Computed values

[DFT-PBEsol] Ru_4 on clean tetragonal W₂N(001) (β-Mo₂N structure), no reaction with the surface (remark: the same calculation in r2SCAN+rVV10 missed its lab check; rests on an intact structure that is metastable against reacting with the surface; the surface is metastable, as it has a lower form): energy of the heaped or upright form less the flat-lying form = 0.98 eV
[r2SCAN+rVV10] 3-atom Ir nanocluster on β-Si₃N₄(101̄0) whose surface holds 4.5 NH₂ and 4.5 NH per nm², no reaction with the surface (remark: this method missed its lab check; may include a change of the surface itself; rests on an intact structure that is metastable against reacting with the surface): energy of the heaped or upright form less the flat-lying form = 0.13 eV
[r2SCAN+rVV10] a 3-atom Cu cluster on bare hexagonal La2O3(0001), unreacted with the surface (remark: this method missed its lab check): energy of the heaped or upright form less the flat-lying form = 0.39 eV
[rev-vdW-DF2] a 6-atom Ir cluster on monolayer MoS2, unreacted with the surface (remark: the same calculation in r2SCAN+rVV10 missed its lab check): energy of the heaped or upright form less the flat-lying form = -0.60 eV
[r2SCAN+rVV10] 4-atom molybdenum nucleus on α-cristobalite SiO₂(101) bearing 4.9 single (non-geminal) silanols per nm², no reaction with the surface (remark: this method missed its lab check; may include a change of the surface itself; rests on an intact structure that is metastable against reacting with the surface; the flat form isn't level): energy of the heaped or upright form less the flat-lying form = 0.48 eV
[HSE06+D3(BJ)//r2SCAN+rVV10] Rh_4 cluster on the clean m-HfO₂(1̄11) surface, no reaction with the surface (remark: the same calculation in r2SCAN+rVV10 missed its lab check; the program warned about an electronic state): energy of the heaped or upright form less the flat-lying form = -0.54 eV
[rev-vdW-DF2] Ag_3/GaN(101̄0) (clean surface), no reaction with the surface (remark: the same calculation in r2SCAN+rVV10 missed its lab check): energy of the heaped or upright form less the flat-lying form = 0.53 eV
[HSE06+D3(BJ)//r2SCAN+rVV10] a 2-atom Au cluster on bare AlN(10-10), unreacted with the surface (remark: the same calculation in r2SCAN+rVV10 missed its lab check): energy of the heaped or upright form less the flat-lying form = 0.91 eV
[r2SCAN+rVV10] 4-atom antimony cluster on the (110) surface of tungsten, no reaction with the surface (remark: this method missed its lab check; a much lower form may have been missed; a larger cell may hold a lower, longer shape): energy of the heaped or upright form less the flat-lying form = 5.17 eV
[RPBE] a 2-atom Pt cluster on TiN(111), with a full layer of NH in the places of the next N, unreacted with the surface (remark: the same calculation in r2SCAN+rVV10 missed its lab check; rests on an intact structure that is metastable against reacting with the surface; an idealized termination): energy of the heaped or upright form less the flat-lying form = -0.30 eV
[RPBE] cluster of 3 Ag atoms on Ag(111), no reaction with the surface (remark: the same calculation in r2SCAN+rVV10 missed its lab check): energy of the heaped or upright form less the flat-lying form = 0.32 eV
[DFT-PBEsol] 6-atom rhodium cluster on the (0001) surface of ruthenium, no reaction with the surface (remark: the same calculation in r2SCAN+rVV10 missed its lab check): energy of the heaped or upright form less the flat-lying form = 1.66 eV
[RPBE] a 5-atom W cluster on Mo(110), unreacted with the surface (remark: the same calculation in r2SCAN+rVV10 missed its lab check): energy of the heaped or upright form less the flat-lying form = 1.32 eV
[rev-vdW-DF2] a 2-atom Ir cluster on bare rutile TiO2(110), unreacted with the surface (remark: the same calculation in r2SCAN+rVV10 missed its lab check; depends on the slab's thickness): energy of the heaped or upright form less the flat-lying form = 1.28 eV
[DFT-PBEsol] Al_3 cluster on 1L-WSe₂, no reaction with the surface (remark: the same calculation in r2SCAN+rVV10 missed its lab check): energy of the heaped or upright form less the flat-lying form = 0.15 eV
[rev-vdW-DF2] Ru_2/h-BN monolayer, no reaction with the surface (remark: the same calculation in r2SCAN+rVV10 missed its lab check): energy of the heaped or upright form less the flat-lying form = 0.19 eV